DFT results

| Formula | Symmetry | Theory | Inverse range of the screening [Å⁻¹] |
|---|---|---|---|
| Tl(PF6)Ar2 | Fm-3m | a fit to the RPA's screening (on r2SCAN's bands) | 1.35 |
| antiperovskite Sr3SbN | - | a fit to the RPA's screening (on r2SCAN's bands) | 1.19 |
| Fr3AlCl6 | P42/m | a fit to the RPA's screening (on r2SCAN's bands) | 1.27 |
| Tl2Hg2Se3S | P1 | a fit to the RPA's screening (on r2SCAN's bands) | 1.17 |